{"compound": "interstitial H near the interface of Si3N4 on Si(111)", "system": "2.4 Å into the Si from interface 1, bonded to 1 Si at charge +1, bonded to 1 Si at charge -1", "method": "HSE06", "remark": "one site in one model", "total spin moment in charge state 0 [μ_B]": 1, "nearest-neighbour distance of the H atom (H–Si), q = 0 [angstrom]": 1.576, "IAO charge of the H atom, charge state 0 [e]": -0.10, "Hirshfeld spin on the main spin-bearing atom, Si, q = 0 [μ_B]": 0.33}
{"compound": "Si vacancy near the interface of nitrided SiO2 on Si0.75Ge0.25(110) strained to Si", "system": "8.5 Å into the Si0.75Ge0.25 from interface 1, at a site bonded to 3 Ge + 1 Si", "method": "HSE06", "remark": "one site in one model", "total spin moment in charge state -1 [μ_B]": 1, "closest Ge–Ge distance across the vacancy at charge -1 [angstrom]": 2.90, "Hirshfeld spin on the main spin-bearing atom, Si, q = -1 [μ_B]": 0.28}
{"compound": "F on N's site with added H near the interface of Si3N4 on the polar faces of GaN", "system": "6.1 Å into the GaN from interface 1, the Ga face, (0001), of GaN against Si3N4", "method": "HSE06", "remark": "one site in one model", "total spin moment in charge state +2 [μ_B]": 1, "Hirshfeld spin on the main spin-bearing atom, Ga, q = +2 [μ_B]": 0.35}
{"compound": "As on Si's site near the interface of pseudomorphic Si0.75Ge0.25 on Si(001)", "system": "2.1 Å into the Si0.75Ge0.25 from interface 1, at a site bonded to 4 Si", "method": "HSE06", "remark": "one site in one model", "total spin moment in charge state +1 [μ_B]": 0.00, "nearest-neighbour distance of the As atom (As–Si), q = +1 [angstrom]": 2.418, "IAO charge of the As atom, charge state +1 [e]": 0.02}
{"compound": "N substituting for O near the a-Al₂O₃/a-InGaZnO₄ interface", "system": "1.4 Å into the amorphous Al2O3 from interface 2, at a site bonded to 3 Al", "method": "HSE06", "remark": "one site in one model", "total spin moment in charge state +4 [μ_B]": 1, "nearest-neighbour distance of the N atom (N–O), q = +4 [angstrom]": 1.308, "IAO charge of the N atom, charge state +4 [e]": 0.14, "Hirshfeld spin on the main spin-bearing atom, N, q = +4 [μ_B]": 0.65}
{"compound": "single O vacancy near where Al₂O₃ meets the In-terminated (001) face of InP", "system": "0.7 Å into the amorphous Al2O3 from interface 2, the lower cation-terminated (001) face of InP against Al2O3, at a site bonded to 2 Al + 1 In", "method": "HSE06", "remark": "one site in one model", "total spin moment in charge state 0 [μ_B]": 0.00, "shortest Al-In internuclear distance across the vacancy with the defect in charge state 0 [angstrom]": 2.71}
{"compound": "C_Si + H near the 4H-SiC/SiO₂ interface (polar faces)", "system": "1.4 Å into the 4H-SiC from interface 2, the C face, (000-1), of 4H-SiC against SiO2", "method": "HSE06", "remark": "one site in one model; its depth differs with its charge", "total spin moment in charge state +3 [μ_B]": 0.00}
{"compound": "O vacancy in the interfacial region of orthorhombic Hf₀.₅Zr₀.₅O₂(100) on amorphous Al₂O₃", "system": "5.1 Å into the amorphous Al2O3 from interface 2, at a site bonded to 3 Al", "method": "HSE06", "remark": "one site in one model", "total spin moment in charge state +1 [μ_B]": 1, "closest Al–Al distance across the vacancy at charge +1 [angstrom]": 3.20, "Hirshfeld spin on the main spin-bearing atom, Al, q = +1 [μ_B]": 0.45}
{"compound": "one N atom on free-standing graphene with a six-atom hole (one ring) whose 6 rim atoms each carry one H", "system": "at the transition state for passing through", "method": "r²SCAN+rVV10", "remark": "bonds of the sheet break open", "net spin magnetic moment μ_s [μ_B]": 1}
{"compound": "N at an O vacancy near the interface of amorphous Al₂O₃ with ZnO(112̄0)", "system": "0.5 Å into the ZnO from interface 1", "method": "HSE06", "remark": "one site in one model; the defect moves or rebonds away from this site; its depth differs with its charge", "total spin moment in charge state +5 [μ_B]": 0.00, "nearest-neighbour distance of the N atom (N–O), q = +5 [angstrom]": 1.218, "IAO charge of the N atom, charge state +5 [e]": 0.22}
{"compound": "regular Si-Si bond with added H and NH2 near the interface of nitrided SiO2 on Si(001)", "system": "1.2 Å into the Si from interface 1", "method": "HSE06", "remark": "one site in one model", "total spin moment in charge state +1 [μ_B]": 1, "Hirshfeld spin on the main spin-bearing atom, Si, q = +1 [μ_B]": 0.44}
{"compound": "N substituting for O near the a-HfO₂/a-InGa₃Zn₂O₈ interface", "system": "0.1 Å into the amorphous InGa3Zn2O8 from interface 1, at a site bonded to 2 Hf + 1 In", "method": "HSE06", "remark": "one site in one model; its depth differs with its charge", "total spin moment in charge state +1 [μ_B]": 0.00, "nearest-neighbour distance of the N atom (N–O), q = +1 [angstrom]": 1.442, "IAO charge of the N atom, charge state +1 [e]": -0.53}
{"compound": "vacant O site near the boundary between non-crystalline ZrO₂ and non-crystalline Al₂O₃", "system": "1.9 Å into the amorphous Al2O3 from interface 1, at a site bonded to 3 Al", "method": "HSE06", "remark": "one site in one model", "total spin moment in charge state +1 [μ_B]": 1, "closest Al–Al distance across the vacancy at charge +1 [angstrom]": 2.84, "Hirshfeld spin on the main spin-bearing atom, Al, q = +1 [μ_B]": 0.30}
{"compound": "interstitial O atom near the interface of Al₂O₃ with Al₀.₂₅Ga₀.₇₅N(0001)", "system": "5.9 Å into the Al0.25Ga0.75N from interface 1, the Ga face, (0001), of Al0.25Ga0.75N against Al2O3, bonded to 1 Al + 3 Ga at charge +2, bonded to 1 Al + 2 Ga at charge -2", "method": "HSE06", "remark": "one site in one model; the defect moves or rebonds away from this site", "total spin moment in charge state +1 [μ_B]": 1, "nearest-neighbour distance of the O atom (O–Al), q = +1 [angstrom]": 1.855, "IAO charge of the O atom, charge state +1 [e]": -0.75, "Hirshfeld spin on the main spin-bearing atom, N, q = +1 [μ_B]": 0.57}
{"compound": "N substituting for O near the a-SiO₂/a-InGaZnO₄ interface", "system": "1.3 Å into the amorphous InGaZnO4 from interface 1, at a site bonded to 1 Ga + 2 In", "method": "HSE06", "remark": "one site in one model", "total spin moment in charge state -1 [μ_B]": 0.00, "nearest-neighbour distance of the N atom (N–Ga), q = -1 [angstrom]": 1.874, "IAO charge of the N atom, charge state -1 [e]": -1.08}
{"compound": "vacant O site near the boundary between non-crystalline ZrO₂ and non-crystalline SiO₂", "system": "0.6 Å into the amorphous ZrO2 from interface 2, at a site bonded to 1 Si + 2 Zr", "method": "HSE06", "remark": "one site in one model", "total spin moment in charge state 0 [μ_B]": 0.00, "shortest Si-Zr internuclear distance across the vacancy with the defect in charge state 0 [angstrom]": 3.13}
{"compound": "Al at the Si site near the SiO₂-on-Al₀.₂₅Ga₀.₇₅N polar-face interfaces", "system": "2.4 Å into the amorphous SiO2 from interface 1, the metal face, (0001), of Al0.25Ga0.75N against SiO2, at a site bonded to 4 O", "method": "HSE06", "remark": "one site in one model", "total spin moment in charge state 0 [μ_B]": 1, "nearest-neighbour distance of the Al atom (Al–O), q = 0 [angstrom]": 1.697, "IAO charge of the Al atom, charge state 0 [e]": 1.40, "Hirshfeld spin on the main spin-bearing atom, O, q = 0 [μ_B]": 0.49}
{"compound": "one Ar atom on free-standing monolayer 1H-WS2 with a vacancy of one W and three of its S neighbours (cut from the upper face)", "system": "in its physisorption well on the upper side", "method": "r²SCAN+rVV10", "remark": "the defect has reconstructed, with an atom moved to another site", "net spin magnetic moment μ_s [μ_B]": 0.00}
{"compound": "interstitial O near the interface of amorphous HfO2 on amorphous In2O3", "system": "1.0 Å into the amorphous In2O3 from interface 1, bonded to 1 Hf + 2 In at charge +2, bonded to 2 Hf + 2 In at charge -2", "method": "HSE06", "remark": "one site in one model", "total spin moment in charge state +1 [μ_B]": 1, "nearest-neighbor distance of the O atom, to O, charge state +1 [angstrom]": 1.308, "IAO charge of the O atom, charge state +1 [e]": -0.27, "Hirshfeld spin on the main spin-bearing atom, O, q = +1 [μ_B]": 0.57}
{"compound": "N vacancy near the interface of pseudomorphic Al₀.₅Ga₀.₅N on GaN(0001)", "system": "6.1 Å into the Al0.5Ga0.5N from interface 1, the Ga face, (0001), of GaN against Al0.5Ga0.5N, at a site bonded to 2 Al + 2 Ga", "method": "HSE06", "remark": "one site in one model", "total spin moment in charge state +2 [μ_B]": 1, "closest Ga–Ga distance across the vacancy at charge +2 [angstrom]": 3.54, "Hirshfeld spin on the main spin-bearing atom, Ga, q = +2 [μ_B]": 0.16}
{"compound": "single O vacancy in the near-interface region of an amorphous SiO₂/(2̄01)-oriented β-Ga₂O₃ structure", "system": "3.0 Å into the amorphous SiO2 from interface 1, at a site bonded to 2 Si", "method": "HSE06", "remark": "one site in one model", "total spin moment in charge state +2 [μ_B]": 0.00, "closest Si–Si distance across the vacancy at charge +2 [angstrom]": 4.58}
{"compound": "In substituting for Hf near the a-HfO₂/a-In₃GaZn₂O₈ interface", "system": "2.1 Å into the amorphous HfO2 from interface 1, at a site bonded to 8 O", "method": "HSE06", "remark": "one site in one model", "total spin moment in charge state +1 [μ_B]": 0.00, "nearest-neighbour distance of the In atom (In–O), q = +1 [angstrom]": 2.032, "IAO charge of the In atom, charge state +1 [e]": 1.13}
{"compound": "Si vacancy near the interface of HfO₂/SiO₂ on Si₀.₇₅Ge₀.₂₅(001) pseudomorphically strained to Si", "system": "7.3 Å into the Si0.75Ge0.25 from interface 4, the lower (001) face of Si0.75Ge0.25 against SiO2, at a site bonded to 1 Ge + 3 Si", "method": "HSE06", "remark": "one site in one model", "total spin moment in charge state 0 [μ_B]": 2, "shortest Si-Ge internuclear distance across the vacancy with the defect in charge state 0 [angstrom]": 2.92, "Hirshfeld spin on the main spin-bearing atom, Ge, q = 0 [μ_B]": 0.43}
{"compound": "an O vacancy with added F near the interface of Si4O5N2 on Si(001)", "system": "0.6 Å into the Si from interface 2", "method": "HSE06", "remark": "one site in one model", "total spin moment in charge state +1 [μ_B]": 0.00, "nearest-neighbour distance of the F atom (F–Si), q = +1 [angstrom]": 1.598, "IAO charge of the F atom, charge state +1 [e]": -0.53}